Computed values

formula	symmetry	method	volume [Å³/atom]
AgGaPd<sub>2</sub>	P4/mmm, no. 123	r2SCAN	15.2